DFT results

Within HSE, triclinic Li3CuNb4O12 (space group P1) is found to have a theoretical energy band gap of 2.61 eV. Within HSE, Na2OsO4 (space group P-62m) is found to have a theoretical energy band gap of 1.77 eV. monoclinic C6H4ClN3O4 (space group P2_1) was studied in HSE, where its theoretical energy band gap equals 2.97 eV. Within HSE, Sr2La4Mg2RuO12 (space group P4/nmm) is found to have a theoretical energy band gap of 0.00 eV. Within HSE, monoclinic TaSeCl (space group P2_1/m) is found to have a theoretical energy band gap of 0.23 eV. Within r²SCAN+rVV10, AgCoTe4 (space group C2/m) is found to have a theoretical energy band gap of 0.00 eV. cubic FrBH4 (space group F-43m) was studied in HSE, where its theoretical energy band gap equals 6.79 eV. Within HSE, orthorhombic Sr(ClO4)2·9H2O (space group Cmcm) is found to have a theoretical energy band gap of 7.52 eV. monoclinic BiCrSe2 (space group P2_1/m) was studied in HSE, where its theoretical energy band gap equals 0.00 eV. Mo12FeSi3 (space group Pmmm) was studied in r²SCAN, where its theoretical energy band gap equals 0.00 eV. monoclinic PbBe2(PO4)2 (space group P2_1/c) was studied in HSE, where its theoretical energy band gap equals 6.18 eV. orthorhombic La2CoO4 was studied in HSE, where its theoretical energy band gap equals 3.31 eV. Within r²SCAN, KTP-type RbSc(AsO4)F is found to have a theoretical energy band gap of 5.10 eV. tetragonal ZrTi2Ru (space group P4/mmm) was studied in r²SCAN, where its theoretical energy band gap equals 0.00 eV. Within r²SCAN+rVV10, LiSn2Br6 (space group Pnnm) is found to have a theoretical energy band gap of 0.00 eV. C14H16Cl2N4O4 (space group C2/c) was studied in HSE, where its theoretical energy band gap equals 4.00 eV.